## SrSn2Sb [P4/mmm]
r2SCAN+rVV10 results
unscreened plasma energy of free electrons: 6.91 eV
least unscreened plasma energy over polarisations: 6.05 eV
lowest plasmon: 13.36 eV
plasmonic quality −ε1/ε2 at 633 nm: 1.3
sunlight absorbed by an opaque piece: 21 %
daylight through a 10 nm film: 21 %

## Sc4AlC2Bi [P-6m2]
DFT (r2SCAN) results
states at the Fermi level: 0.33 per eV per atom

## Ta2Nb3Mo4 [P-3m1]
DFT (r2SCAN) results
reflectance (450 nm): 57 %
reflectance (550 nm): 58 %
reflectance (633 nm): 59 %
reflectance (650 nm): 59 %

## Tl5SbSe4Cl2 [Amm2]
r2SCAN+rVV10 results
field gradient Vzz (Sb): -1.47 ×10²¹ V/m²
field gradient's asymmetry (Sb): 0.08
quadrupole coupling size (Sb): 19.3 MHz
highest NQR line (Sb): 5.79 MHz
field gradient Vzz (Cl): -2.17 ×10²¹ V/m²
field gradient's asymmetry (Cl): 0.12

## CsFePuSe3 [Cmcm]
r2SCAN+rVV10 results
calculated band gap with spin-orbit coupling: 0.00 eV

## Ga2GeO4F2 [Pnma]
DFT (r2SCAN) results
distance to the next valence band: 0.00 eV

## Rh2PdPt [P4mm]
DFT (r2SCAN) results
electrons per atom (filled shells, Rh 4d): 8.1
band centre from the Fermi level (filled shells, Rh 4d): -3.07 eV
electrons per atom (filled shells, Pd 4d): 9.2
band centre from the Fermi level (filled shells, Pd 4d): -2.93 eV
electrons per atom (filled shells, Pt 5d): 8.9
band centre from the Fermi level (filled shells, Pt 5d): -3.51 eV

## Rb3Sb2Br9 [P21/c]
r2SCAN+rVV10 results
electron density of states mass: 2.0 m_e
effective density of conduction states at 300 K: 6.9e+19 per cm³
distance to the next conduction band: 0.01 eV
hole mass: 1.2 m_e
hole density of states mass: 1.5 m_e
effective density of valence states at 300 K: 4.6e+19 per cm³